{"compound": "NaCuIn2Te4", "space_group": "I-4, no. 82", "method": "r2SCAN", "density [g cm⁻³]": 5.05, "ΔE vs. competing phases [meV atom⁻¹]": 35, "cohesive energy of the solid [eV per atom]": 2.88}
{"compound": "(100) CaCu2Ga8 surface", "space_group": "I4/mmm, no. 139", "method": "r2SCAN", "E_vac − E_F [eV]": 4.33}
{"compound": "Zn3TeS2", "space_group": "Cc, no. 9", "method": "r2SCAN", "lattice thermal conductivity along the most conductive direction at 300 K (BTE, r2SCAN) [W m-1 K-1]": 14.77}
{"compound": "BaCeAs2", "space_group": "Fd-3m", "system": "temperature: 300", "method": "Boltzmann equation in PET-OMat, on a structure that the potential relaxed and DFT didn't", "wave-like tunneling fraction of κ_L at 300 K from the Boltzmann transport equation with a machine learning potential [%]": 6.47, "four-phonon scattering fraction for heat-carrying phonons at 300 K (BTE, MLIP) [%]": 9.3, "phonon mean-free-path at a normalised accumulated thermal conductivity of 0.5 at 300 K (Peierls–Boltzmann equation, ML interatomic potential) [nm]": 32.9, "lattice contribution to the a-axis thermal conductivity at 300 K (MLFF + BTE) [W m-1 K-1]": 5.67, "bb component of the lattice thermal conductivity tensor at 300 K (BTE with MLIP force constants) [W m-1 K-1]": 5.67, "lattice contribution to the c-axis thermal conductivity at 300 K from Boltzmann transport theory with a machine learning potential (MLP) [W m-1 K-1]": 5.67}